Simulation summary

gallium nitride, mercury incorporated on the gallium sublattice, charge -1, no free-carrier scattering, 1e20 defects/cm³, 300 K, relaxation-time approximation by r2SCAN + T-matrix and Boltzmann transport (remark: this method missed its lab check on dopants that give free carriers; the defect's scattering is probably a little low) -> phonon frequency (below which 50% of the heat is carried) 3.8 THz, phonon mean free path (below which 50% of the heat is carried) 130 nm